DFT results

According to rev-vdW-DF2, atomic O adsorbed on Ru(0001) precovered with 5.9 Cl per nm² (1.02 nm² cell) (remark: this method missed its lab check on clean surfaces) has an E_form using H₂O gas and H₂ gas as references of -0.14 eV and a change in adsorption energy relative to the clean surface (positive = weaker binding) of 0.49 eV. According to r2SCAN+rVV10//rev-vdW-DF2, NH2 adsorbed on Rh(211) precovered with 9.4 NH per nm² (1.07 nm² cell) (remark: the same calculation in rev-vdW-DF2 missed its lab check on clean surfaces; the slab's lower magnetic state isn't used) has an E_form using NH₃ gas and H₂ gas as references of -0.26 eV and a change in adsorption energy relative to the clean surface (positive = weaker binding) of 0.82 eV.